* GeMnP$_2$Te$_6$, isolated sheet: GGA-PBEsol vacuum work function 4.37 eV
* CaF2-type CoSi$_2$, uniaxially strained by -1% along [111]: GFN1-xTB (tight binding) strain energy 0.671 meV per atom, uniaxial stress σ (positive in tension) -1.602 GPa